formula	space group	system	method	remark	result
Au₃CuIn₂	P4mm, No. 99	substitutional Ag on the Au site (next to 1 Au, 4 Cu and 5 In), 1 in 12	DFT (r2SCAN)	-	a 3.594 angstrom; c-axis lattice parameter 8.506 angstrom; ⟨d⟩ from the doped site to its 10 NNs 2.878 angstrom; lattice volume change on a per-atom basis 0.142 %
AlBN₂ (010)	Cm, No. 8	4.1 Å film	HSE06@PBE	-	VBM depth below vacuum 5.76 eV
cubic tungsten trioxide	-	substitutional F on the O site, 1 in 24	DFT-PBE	doubtful	total spin moment per cell 0.000 μB; maximum local spin moment 0.000 μB
BaSrPbHfO₆	F-43m, No. 216	-	DFT-PBEsol	-	maximum zone-centre phonon frequency ω_max of the modelled cell 785.5 cm^-1
sudburyite (palladium antimonide)	P6₃/mmc, No. 194	(11-20) surface, 8.1 Å film	DFT-PBE	-	electronic DOS in a window of about ±0.2 eV centered on the Fermi energy 0.479 states/eV per atom
Ca4AlBi	P4mm	Sr substituting for Ca (5-fold site), 1 in 16	LAK	doubtful	electronic DOS in a window of about ±0.4 eV centered on the Fermi energy 0.584 states/eV per atom
CuGaSe₂ (copper gallium diselenide)	P3m1, No. 156	substitutional Sn on the Ga site, 1 in 9	DFT-PBEsol	-	electronic DOS in a window of about ±0.4 eV centered on the Fermi energy 0.161 states/eV per atom
Ni	-	(111) film, about 14 Å thick, with Pd for the outermost Ni	DFT (LDA)	-	work function Φ 5.59 eV
ordered Sn₀.₅Ge₀.₅O₂	C2, No. 5	-	SevenNet-l3i5 (machine-learned potential)	-	atomic volume 19.7 Å^3/atom
GaP (gallium phosphide)	-	(110) thin film, about 10 Å thick, with As for the outermost P	HSE06@PBE	-	calculated minimum direct band gap 2.200 eV
Ag₂Nb₄O₁₁	R3c, No. 161	substitutional Cl on the O site (site 5 of 5), 1 in 22	DFT (r2SCAN)	-	total spin moment per cell 1.002 μB; maximum local spin moment 0.214 μB
ordered Cd₀.₂Zn₀.₈S (11-20)	R3m, No. 160	7.7 Å film	B3LYP+D4	-	electron affinity (EA) 3.22 eV